At the r2SCAN+rVV10//rev-vdW-DF2 level, adsorbed AlH(CH<sub>3</sub>)<sub>2</sub>F on Al-terminated RuAl(100) carrying 13.0 pre-adsorbed F per nm² (lateral cell area: 1.07 nm²) (remark: the same calculation in rev-vdW-DF2 missed its lab check on clean surfaces; the surface itself rearranges; the layer rearranges into a higher form than its reference, and a lower one may exist; it binds differently on the clean surface) shows a shift in adsorption energy vs. the clean surface (positive if weaker) of 2.02 eV.
According to BEEF-vdW on rescaled rev-vdW-DF2 geometries, interstitial hydrogen just below the ruthenium (10-10) surface (most stable subsurface site within 2.15 Å of the surface, 1.4 H per nm²) (remark: the same calculation in rev-vdW-DF2 missed its lab check on pure metals) has a dissolution energy of hydrogen (reference: 0.5 H<sub>2</sub> gas, negative means exothermic) of 0.62 eV and an energy difference ΔE with respect to H at the surface adsorption site of 1.00 eV.
According to r2SCAN-D4/SMD//B3LYP-D4 with no outer waters, the aqueous conversion of [MoO2(C3H2O4)(OH)(H2O)]⁻ (distorted octahedral, singlet, ligand bound by 2 carboxyl O) to [MoO3(C3H3O4)]⁻ (tetrahedral, singlet, ligand bound by 1 carboxyl O, protonated at carboxyl O) (balanced by liquid water; ligand, in any protonation state: malonate) (remark: not checked against measurements) has a standard free energy change ΔG° at 25 °C of 7.7 kJ mol⁻¹.
At the CCSD(T) with measured sublimation enthalpies and rev-vdW-DF2's formation energy of the solid level, the reaction Ta(CH3)3Cl2(g) + 4 [Al(CH3)2Cl]2(g) → Al3Ta(s) + 5 Al(CH3)Cl2(g) + 14 CH3(g) shows a 298 K reaction enthalpy of 26.88 eV.
According to RPBE//r2SCAN+rVV10, the etch step CH3F(g) → CH3 (on 1 O) + F (on 1 In and 1 Zn) (CH3F breaking its C-F bond) on bare a-InGaZnO<sub>4</sub> (A = 1.16 nm² per surface cell) (remark: not checked against measurements; one patch of a glass that a learned potential made) has an E<sub>ads</sub> of the reactant prior to reaction (more negative = stronger binding) of -0.26 eV and an E(product) − E(separated reactants) of 0.06 eV.
According to r2SCAN+rVV10, HNMe2 adsorbed on bare β-Ga2O3(010) (undissociated, 0.73 molecules/nm²) (remark: the surface is metastable, as it has a lower form) has an E<sub>ads</sub> (negative for stable adsorption) of -2.33 eV.
According to RPBE//r2SCAN+rVV10, the reaction HfCl3* → HfCl2* + Cl* (further dissociation; following HfCl4 → HfCl3* + Cl*; the grafted Hf is bonded to one N of the surface) on bare TiN(100) (1.16 nm² cell) (remark: not checked against measurements; its electronic state is in doubt) has a reaction energy (negative = exothermic) of 1.02 eV and a reaction energy to the product, at the best site found of 0.77 eV.
At the ωB97M-V/SMD//B3LYP-D4 level, the second intermediate in the cleavage of the Ge–Sn bond of the GeSn cluster model GeH<sub>3</sub>-SnH<sub>3</sub> by HF<sub>2</sub>⁻ in aqueous solution (3 further explicit waters, etchant at 1 mol/L, direct path with no adduct; at this point: with the bond broken and a new group on the center) shows a partial charge on the central Ge from IAO population analysis of 0.84 e and a partial charge on the leaving tin from intrinsic atomic orbital analysis of -0.16 e.
According to ωB97M-V//ωB97X-D3(BJ), the gas-phase ion-pair formation e⁻ + SnH2(vinyl) → SnH2⁺ (as loosely held pieces) + C2H3⁻ + e⁻ (remark: not checked against measurements) has a 0 K thermochemical limit for the reaction of 9.08 eV.
At the PBEsol ΔSCF on HSE06 geometries level, a Si atom (bonded to 4 O at 1.60 to 1.64 Å; 3.0 Å into the amorphous SiO2 from the Si0.5Ge0.5/SiO2 interface at the channel's upper face) in a stack of HfO<sub>2</sub>/SiO<sub>2</sub> bilayer on (001)-oriented Si<sub>0.5</sub>Ge<sub>0.5</sub> epitaxially strained to the Si lattice (remark: atoms' shifts narrowly missed their lab check; one small model of the interface; the alloy is an ordered stand-in; the frozen core made Si's shifts 12% too large in test molecules; includes this model's interface dipole) shows a core-level shift (CLS) of Si 2p from its mean binding energy at interior sites of the Si<sub>0.5</sub>Ge<sub>0.5</sub> of 3.64 eV, an initial-state Si 2p CLS (vs. Si<sub>0.5</sub>Ge<sub>0.5</sub> interior average) of 1.55 eV and a Si 2p final-state shift vs. the mean BE inside the Si<sub>0.5</sub>Ge<sub>0.5</sub> layer of 2.09 eV.
At the B2GP-PLYP-D3(BJ)//ωB97X-D3(BJ) level, the gas-phase dissociation Pd(acac)2 → Pd(acac) + acac (acac: acetylacetonato) (remark: not checked against measurements) shows a bond dissociation energy D_0 of 3.60 eV.
At the r2SCAN on HSE06 geometries level, the O<sub>i</sub>–Pt<sub>Si</sub> complex in Si (silicon) (charge +1, spin 1/2, about Cs symmetry, nucleus: Si with 4 Si at 2.35 to 2.37 Å, 5.89 Å from the atom with the most spin, mean of 2 alike) (remark: probably depends on the cell's size) shows a Voronoi spin population of the atom of 0.012 electrons.
At the DFT-LDA level, vacancy-compensated Sc-doped Pca2₁ ZrO<sub>2</sub>, Sc on 6.25% of cation sites and vacancies on 1.56% of O sites ((001) growth plane, +2% biaxial strain, disorder represented by a single quasi-random Zr<sub>30</sub>Sc<sub>2</sub>O<sub>63</sub> supercell) (remark: not checked against measurements) shows an average low-frequency dielectric constant at constant strain of 26.4, an ε<sub>⊥</sub> (static, normal to the film plane, fixed strain) of 27.5, a direction-averaged optical permittivity of 5.44, a static dielectric constant along the long a axis at fixed strain of 22.5, a static relative permittivity ε<sub>r</sub> along the b axis at constant strain of 29.2 and a static dielectric constant along the polar c axis at fixed strain of 27.5.
According to r2SCAN+rVV10 on rev-vdW-DF2 geometries, an ordered monolayer of the carboxylic acid C7H6O2 (R-COOH → RCOO* + H*, R = phenyl, H* on a surface anion) on clean (-111) surface of monoclinic HfO<sub>2</sub> (molecules packed at 4.58 per nm², 2 to a cell) (remark: this kind of calculation missed its lab check; such changes were mostly too negative) has a WF shift vs. uncoated substrate (flat-band vacuum-level step) of -2.05 eV.
At the r2SCAN-D4//ωB97X-D3(BJ) level, the gas-phase dissociative ionization e⁻ + GaH3(AsH3) → GaH2(AsH3) + H⁺ + 2 e⁻ (remark: not checked against measurements) shows a 0 K thermochemical limit for the reaction of 16.91 eV.
At the r2SCAN-D4//ωB97X-D3(BJ) level, gaseous SiF3(NH2) (name: aminotrifluorosilane) (remark: not checked against measurements) shows a vertical IE of 11.18 eV and an adiabatic IE of 10.45 eV.